First-principles data

BaYP2O8 (space group P-3m1), S substituting for P, 1 in 6 | PBEsol | density of states within about 0.4 eV of the Fermi energy 0.650 states/eV per atom
Sn2Mo2S7Te (space group Cm) | r2SCAN+SOC | density of states within about 0.4 eV of the Fermi energy 0.381 states/eV per atom
tetragonal Al3Hf12Sn (space group P4/mmm, tetragonal), neutral point defect Sn(Al) (site 1 of 2), calculated in a cell of 32 atoms | PBEsol | density of states within about 0.4 eV of the Fermi energy 0.879 states/eV per atom
tetragonal Si10TaV2W2 (space group I4/mmm, tetragonal) | r²SCAN | density of states within about 0.4 eV of the Fermi energy 0.266 states/eV per atom